Computed values

Compound  Space group  Functional  Result
LiAcBe2H8  P-3  r2SCAN meta-GGA  elastic constant C<sub>15</sub> -0.8 GPa
RuSi  Pnma  r2SCAN meta-GGA  bulk elastic modulus 238 GPa
Fe<sub>2</sub>K<sub>3</sub>Br<sub>8</sub>  P-1  r2SCAN+U+rVV10  Fe–Br nearest-neighbor distance 2.38 Å; K–Br nearest-neighbor distance 3.19 Å
Ti<sub>4</sub>GeBi<sub>2</sub>  I4/mcm  r2SCAN meta-GGA  ⟨V<sub>Bader</sub>⟩(Ti) 12.9 Å3; ⟨V<sub>Bader</sub>⟩(Ge) 20.3 Å3; ⟨V<sub>Bader</sub>⟩(Bi) 33.6 Å3